Calculated properties

B₂Ta (P6/mmm, no. 191), O bound to the Ta vacancy / r2SCAN+rVV10 on rescaled r2SCAN geometries (remark: not checked against measurements; the real crystal is probably full of vacancies, unlike this ideal one) / common logarithm of the vacancy content per matrix atom that puts half of the O in O–vacancy complexes at 100 °C -14.0 / common logarithm of the vacancy content per matrix atom that puts half of the O in O–vacancy complexes at 400 °C -8.1 / common logarithm of the vacancy content per matrix atom that puts half of the O in O–vacancy complexes at 800 °C -5.5
Al₂O₃ film on a cation-terminated (001) In₀.₅Ga₀.₅As substrate, O atom (bonded to 3 Al at 1.78 to 1.87 Å; 2.9 Å from the defect's centre; 2.3 Å into the amorphous Al2O3 from the interface) at a Ga dangling bond (backed by two As and one O) with added OH (charge 0; 0.2 Å into the amorphous Al2O3 from the interface) in a stack / HSE06 ΔSCF (remark: atoms' shifts narrowly missed their lab check; one small model of the interface; the alloy is an ordered stand-in) / defect-induced shift in the O 1s binding energy of the same atom 0.15 eV
amorphous In-Ga-Zn oxide (In:Ga:Zn = 3:2:1), O atom (bonded to 1 In and 2 Ga; 2.73 Å from the defect) at an O vacancy (charge +2; the missing O was bonded to 2 In, 1 Ga and 1 Zn; nearest metals In at 2.5 Å, Zn at 2.5 Å, In at 2.6 Å, Ga at 3.1 Å and Ga at 3.1 Å) / HSE06 on r2SCAN geometries (remark: such values missed their lab check; a learned potential made the glass) / electric quadrupole coupling constant C_Q of the O-17 nucleus 4.42 MHz
amorphous Ga-Zn oxide (Ga:Zn = 1:2), O atom (bonded to 1 Ga and 3 Zn; 3.32 Å from the defect) at interstitial H (charge -1; as H on metal; nearest metals Ga at 1.6 Å, Ga at 2.4 Å, Zn at 3.0 Å, Zn at 3.2 Å and Zn at 3.3 Å) / LAK on r2SCAN geometries (remark: such values missed their lab check; a learned potential made the glass; usually not the lowest form at this charge; includes a lasting rearrangement of the glass) / electric quadrupole coupling constant C_Q of the O-17 nucleus -2.71 MHz
In-Ga-Zn oxide (amorphous, 2:3:1 metal atomic ratio), O atom (bonded to 1 In and 2 Ga; to 2 In and 2 Ga without the defect; 3.14 Å from the defect) at an O vacancy holding one H (charge +1; as H on metal; the missing O was bonded to 3 In; nearest metals In at 2.0 Å, In at 2.1 Å, In at 2.4 Å, Ga at 3.1 Å and Zn at 3.3 Å) / r²SCAN (remark: not checked against measurements; a learned potential made the glass; without the cell's charged background, about 0.2 eV higher per unit of positive charge; with the core hole its sign may differ) / O 1s XPS binding energy shift (initial-state approximation) referenced to the mean of all O sites in the defect-free film 0.63 eV / defect-induced initial-state shift in the O 1s binding energy of the same atom 0.03 eV
vacuum-separated Hf₀.₅Zr₀.₅O₂ (101) slab containing 8 cation planes and constructed from the non-centrosymmetric orthorhombic structure (space group Pca2_1), polar axis c, Hf and Zr in alternate planes, with 3 HCl taken up on each face per 37 Å² cell / one-shot HSE06 on r2SCAN+rVV10 orbitals and geometries (remark: this method missed its lab check; it may have no barrier to the lower form; sensitive to the arrangement of H; only metastable; the k-mesh can miss a band edge) / IE from the bulk valence band edge (P⁺ face) 9.27 eV / bulk-referenced IP on the negative side of the polarization 9.76 eV
MgZnO2 (Pmc21) with Ce on 3.12% of the Mg sites (6.6×10²⁰ cm⁻³), ordered alloy, periodic array of neutral dopants, at the undoped r2SCAN lattice, no spin-orbit coupling / r²SCAN (remark: not checked against measurements) / total magnetization per dopant atom 1.01 μB / μ(Ce) 0.89 μB / spin moment on the atoms adjacent to Ce -0.03 μB
cassiterite (O₂Sn), mercury dopant on a tin site (Hg_{Sn}), charge +1, spin 1/2, about C2h symmetry, nucleus: Sn with 6 O at 2.04 to 2.13 Å, 3.88 Å from the atom with the most spin, mean of 2 alike / HSE06 (remark: the isotropic part lacks core polarization) / Fermi contact term of the ¹¹⁹Sn hyperfine interaction 27.7 MHz / anisotropic ¹¹⁹Sn hyperfine coupling constant b (A∥ = a + 2b) -0.63 MHz
hydroxylated m-HfO₂(1̄11) (2.3 terminal OH nm⁻², 2.3 bridging OH nm⁻²), reaction O-H* + SiH2(NHtBu)2 → O-SiH2(NHtBu)* + tBuNH2 (first ligand exchange), 1.31 nm² cell / r2SCAN+rVV10 (remark: a more strongly bound state lies off this path; the gas binds more strongly elsewhere, from where a barrier would be higher) / ZPE correction to the pre-reaction adsorption energy 0.03 eV
amorphous Al₂O₃ on an amorphous InGa₃Zn₂O₈ substrate, Al atom (bonded to 4 O at 1.73 to 1.86 Å; 1.9 Å from the defect's centre; 0.2 Å into the amorphous InGa3Zn2O8 from the interface) at N on O's site with added H (charge +4; spin moment 2 μB; 0.4 Å into the amorphous InGa3Zn2O8 from the interface) in a stack / HSE06 ΔSCF (remark: atoms' shifts narrowly missed their lab check; one small model of the interface; the mean of any spin-split line; includes a wider rearrangement of the stack; an unsure alignment; the frozen core made Al's shifts 12% off in test molecules) / defect-induced shift in the Al 2p binding energy of the same atom 0.26 eV
the reaction HCN* → CN* + H* on Al/Co-terminated CoAl(110) precovered with 14.3 Al per nm², 0.91 nm² cell / rev-vdW-DF2 (remark: not checked against measurements) / reaction energy relative to isolated adsorbed species, without coadsorbate interactions 0.02 eV
SnS-structured monolayer SiS, in a form with the polar displacement along the diagonal, on its own relaxed lattice / LDA (remark: not checked against measurements; the gap closes away from the polar form, so it's sensitive to the k-mesh; the gap closes, so it's sensitive to the k-mesh) / energy referenced to the polar state 128.97 meV per 4-atom cell
gaseous W(C11H19N2)2(NtBu)O (C11H19N2 has SMILES CC(C)(C)c1cc(C(C)(C)C)[n-]n1), from the crystal with space group P-1, 2 formula units per primitive cell, hypothetical packing copied from the Mo analogue / rev-vdW-DF2 / total dipole moment 2.84 D / mean r(W–O) 1.740 Å / mean r(W–N) 2.091 Å
C on O's site near the interface of amorphous SiO2 on amorphous InGaZnO4, 6.4 Å into the amorphous InGaZnO4 from interface 2 / r²SCAN (remark: one site in one model; one charge is only metastable; the glass itself may hold the carrier; includes a wider rearrangement of the stack; an unsure charge correction; the same calculation in HSE06 missed its lab check) / (+4/+2) charge transition level above the a-InGaZnO₄ VBM 1.86 eV
InGaZnO4 (R3m) with W on 4% of the Ga sites (4.9×10²⁰ cm⁻³), crystal with Ga and Zn in separate layers, periodic array of neutral dopants, at the undoped r2SCAN lattice, site symmetry 3m, no spin-orbit coupling / r²SCAN (remark: not checked against measurements; another form is close in energy, and other methods may prefer it) / impurity scattering potential for electrons (rms matrix element times cell volume) at q = 0.50 Å⁻¹ and 0.80 eV from the conduction band edge 12 eV Å³
In-Ga-Zn oxide (amorphous, 10:1:1 metal atomic ratio), In atom (with a share of the trapped electrons; neighbours O at 2.12, 2.12, 2.23 and 2.23 Å; nearest metal In at 2.88 Å; 3.61 Å from the defect) at an O vacancy (charge 0; the missing O was bonded to 3 In; nearest metals In at 2.1 Å, In at 2.2 Å, In at 2.8 Å, In at 3.6 Å and In at 3.6 Å) / LAK ΔSCF on r2SCAN geometries (remark: not checked against measurements; a learned potential made the glass; it may ionize in a larger cell; includes a lasting rearrangement of the glass) / In 3d core-level binding energy shift relative to the In average in the defect-free film -0.21 eV
sapphire (Al₂O₃), nickel interstitial (Niᵢ), neutral / HSE06 / d(Ni–O) for the 2 closest O atoms 1.83 Å / Ni–O bond-stretching force constant (2 nearest O neighbours) 15.5 eV/Å² / distance between Ni and its nearest Al neighbour 2.15 Å / bond-stretching force constant k between Ni and its nearest Al neighbor 10.8 eV/Å² / 3rd shortest Ni–O interatomic distance 2.20 Å / Ni–O stretching force constant for the 3rd nearest O atom 2.7 eV/Å²
Si/Ti-terminated TiSi(210) with one Si atom 0.7 Å below the surface replaced by Sn, axes b < c < a / BEEF-vdW on rescaled rev-vdW-DF2 geometries (remark: the same calculation in rev-vdW-DF2 missed its lab check on pure metals) / impurity formation energy E_form for Sn in place of Si, relative to the elemental solids α-Sn and Si 1.05 eV / segregation energy E_seg with respect to the same type of site at a depth of 5.0 Å (negative if this site is favoured) -1.10 eV
wurtzite GaN (P63mc), Nb on Ga's site, in its lowest form at each charge / DD-r2SCAN (remark: not checked against measurements) / lowest eigenvalue of the elastic dipole tensor in charge state 0 (positive for lattice expansion) 5.4 eV / median of the three elastic dipole tensor eigenvalues for the defect with charge 0 (positive when the crystal tends to expand) 11.1 eV / highest principal component of the elastic dipole tensor, P_max (charge state 0, positive for expansion of the host) 11.1 eV
Pt(111) (clean surface), surface Pt atom (bonded to 9 Pt, and to N of the adsorbate; 0.1 Å above the adsorbate-free surface's top heavy atom) beside intact adsorbed NH3, coverage 0.94 per nm² / r2SCAN+rVV10 / Pt-Pt bond length (min) 2.81 Å / longest Pt–Pt bond 2.83 Å / platinum–nitrogen bond distance to the adsorbate 2.10 Å
an N vacancy with added H near the interface of Si3N4 on the polar faces of GaN, 1.2 Å into the amorphous Si3N4 from interface 1, the Ga face, (0001), of GaN against Si3N4 / HSE06 (remark: one site in one model; the passivant doesn't stay bonded at the defect; not checked against measurements) / binding energy of H referenced to interstitial H (1.8 Å into the amorphous Si₃N₄), Fermi energy at the VBM of GaN, positive = bound -2.98 eV / energy gained by binding H, relative to interstitial H 1.8 Å into a-Si₃N₄, for EF at the centre of the GaN gap -1.27 eV
reaction Co(CH3N(CH3)CH2CHN(CH3)CH3)Cl* → CoCl* + CH3N(CH3)CH2CHN(CH3)CH3* on Co(0001) / rev-vdW-DF2 (remark: this method missed its lab check; an earlier saddle may be higher) / forward activation barrier from the adsorbed reactant 0.80 eV
decomposition of adsorbed SiH₂(CH₃)₂ to adsorbed SiH₂CH₃ and adsorbed CH₃ on the W(110) surface / optB88-vdW//rev-vdW-DF2 (remark: not checked against measurements) / reaction energy relative to isolated adsorbed species, without coadsorbate interactions -0.52 eV
the reaction CH3C(CH2)NH2* → CH2C(CH2)NH2* + H* on Al-terminated NiAl(100) / optB88-vdW//rev-vdW-DF2 (remark: not checked against measurements) / reaction energy relative to isolated adsorbed species, without coadsorbate interactions 0.16 eV
Se₂W, primary knock-on selenium atom, 2H polytype, bonded to 3 W, 168-atom cell at 0 K, at r2SCAN+rVV10's lattice, kicked about 3° off [11-20], 47° from pointing at a bonded neighbour, on a line that passes 0.2 Å from the Se atom 3.3 Å ahead, one trajectory after a recoil of 29.7 eV / r2SCAN molecular dynamics / kinetic energy of the primary knock-on atom at 6.63 fs 27.79 eV / kinetic energy of the primary knock-on atom at 8 fs 26.94 eV / kinetic energy of the primary knock-on atom at 12.24 fs 23.66 eV / kinetic energy of the primary knock-on atom at 18.44 fs 17.94 eV / kinetic energy of the primary knock-on atom at 28.74 fs 5.81 eV / kinetic energy of the primary knock-on atom at 41.1 fs 4.92 eV
zinc-blende BN, defect pair of a carbon dopant on a nitrogen site and a hydrogen interstitial (C_{N}–Hᵢ), charge 0, Cs symmetry, local vibrational mode: the highest of 2, mainly a stretch of C-H / r²SCAN / H→D isotope shift of the defect's harmonic vibrational frequency -855.1 cm^-1 / ratio of harmonic wavenumbers before and after replacing the H atom in the defect with deuterium 1.360 / ¹²C→¹³C isotope shift of the harmonic frequency for the defect's C atom -9.2 cm^-1
PbS (Fm3̄m, no. 225), (111) slab, 17.3 Å slab, with a stepped cut in a cell of 8.45 × 8.45 Å at 60°, on one of the slab's two faces, for the S atom 1.46 Å below the outermost atom / r²SCAN (remark: may depend on the slab's thickness) / QTAIM atomic charge -1.00 e / shortest sulfur-lead distance 2.703 Å
Mo(110) (clean surface), surface Mo atom (bonded to H and 10 Mo; level with the adsorbate-free surface's top heavy atom; one of 4 alike) beside reacted SiH3(NMe2) (split into C2H6NSi (on Mo) and 3 × H (on Mo)), coverage 0.89 per nm² / r2SCAN on r2SCAN+rVV10 geometries (remark: other products may be lower) / ground-state partial charge on Mo from Bader analysis 0.07 e / Bader charge of Mo with the core hole (hole charge included) -0.37 e
Ti:ZrO₂ in the antipolar Pbca phase, 12.5 cation% Ti, clamped to the polar phase's (111) plane at +2% biaxial strain, in its own lowest orientation, one quasi-random Zr28Ti4O64 cell / r2SCAN+rVV10 / average AIM (Bader) charge of Ti 2.35 e / average AIM (Bader) charge of Zr 2.69 e / average AIM (Bader) charge of O -1.32 e
Al(111) (clean), band of the antisymmetric C-H stretch of CH3 bonded to N (4 modes per cell) at the reacting site before the step SiMe3* → SiMe2* + Me* (earlier: SiMe3(NMe2) dissociates at its bond to NMe2), 1.1 nm² cell / rev-vdW-DF2 (remark: such values missed their lab check in r2SCAN+rVV10) / harmonic vibrational frequency (intensity-weighted average) 2968 cm^-1
hydroxylated anatase TiO2(001), with 4.7 terminal OH per nm², C atom (bonded to 2 H and 2 C) of intact adsorbed EtCOOH, coverage 0.78 per nm² / HSE06 ΔSCF on r2SCAN+rVV10 geometries (remark: not checked against measurements; the real surface's full reconstruction is left out) / core-level C 1s binding-energy shift (relative to C bonded to 2 H and 2 C in gaseous EtCOOH) -0.45 eV
product complex of the gas-phase ligand exchange Ni(CH2CHCH2)Cp + Al(N(CH3)2)3 → Ni(N(CH3)2)Cp + Al(CH2CHCH2)(N(CH3)2)2, singlet / ωB97M-V//ωB97X-D3(BJ) (remark: not checked against measurements) / relative enthalpy at 298 K (vs. separated reactants) -108.4 kJ mol⁻¹